{"compound": "Ti diffusion along the Σ17 (530)[001] symmetric tilt grain boundary in bcc Mo", "method": "RPBE", "remark": "the same calculation in r2SCAN missed its lab check; may depend on the cell's width", "Ti interstitial/interstitialcy migration energy, [35̄0] direction [eV]": 1.76}